First-principles data

ZrTiN2O (space group Fmm2) was studied in SCAN+rVV10, where its volume equals 15.8 Å^3/atom.